Within r2SCAN+rVV10, the reaction [C2H4S]H* + RuO4 → [C2H4S]ORuO2(OH)* at a full inhibitor layer of ethanethiol (bound by EtSH → C2H5S* + ½ H2; 6.1 per nm²) on pristine Cu(111) (1.48 nm² cell) is found to have a Bader charge on the reacting C atom in the transition state of -0.23 e and a Bader charge on the reacting H atom in the transition state of 0.49 e.
The reaction PH3(g) → PH2* + H* (dissociative adsorption; PH2 goes to the Si atom and H to the C atom) at an atom of a step's edge and a top atom bonded to it (bare Si and bare C) on otherwise H-covered 4H-SiC(000-1) with bilayer steps (2.62 nm² cell) was studied in r2SCAN+rVV10, where its Bader charge on the reacting C atom in the transition state equals -2.68 e, its Bader charge on the reacting Si atom in the transition state equals 2.78 e, its Bader charge on the reacting P atom in the transition state equals 0.83 e and its Bader charge on the reacting H atom in the transition state equals 0.06 e.
Within r2SCAN+rVV10, the reaction Ru(tmm)(CO)3 → Ru(tmm)(CO)2* + CO* (Ru(tmm)(CO)3 = tricarbonyl(trimethylenemethane)ruthenium) on pristine Ru(0001) (1.01 nm² cell) (remark: an unconfirmed saddle) is found to have a Bader charge on the reacting C atom in the transition state of 0.72 e.
The reaction Hf(NMe2)4 → C8H23HfN4* + H* (by C-H scission; Hf(NMe2)4 = tetrakis(dimethylamido)hafnium) at a full inhibitor layer of ethanethiol (bound by EtSH → C2H5S* + ½ H2; 6.1 per nm²) on pristine W(110) (1.48 nm² cell) was studied in r2SCAN+rVV10 (remark: the inhibitors move aside, over an unknown barrier), where its Bader charge on the reacting C atom in the transition state equals 0.48 e and its Bader charge on the reacting H atom in the transition state equals -0.35 e.